the gas-phase dissociative ionization e⁻ + InMeI → InI⁺ + CH3 + 2 e⁻
functional: B2GP-PLYP-D3(BJ)//ωB97X-D3(BJ)
remark: not checked against measurements
thermochemical reaction threshold ΔE(0 K): 9.30 eV

the gas-phase ion-pair formation e⁻ + C2H3Cl → CHClCH⁺ (rearranged) + H⁻ + e⁻, parent molecule: chloroethylene
functional: B2GP-PLYP-D3(BJ)//ωB97X-D3(BJ)
remark: not checked against measurements
thermochemical reaction threshold ΔE(0 K): 12.15 eV

I atom elimination from MgClI upon gas-phase electron capture to leave the MgCl⁻ anion
functional: PBE0-D3(BJ)//ωB97X-D3(BJ)
remark: not checked against measurements
thermochemical reaction threshold ΔE(0 K): 1.82 eV

gas-phase ion-pair formation e⁻ + InMe2F → InMe2⁺ + F⁻ + e⁻
functional: ωB97M-V//ωB97X-D3(BJ)
remark: not checked against measurements
thermochemical reaction threshold ΔE(0 K): 7.71 eV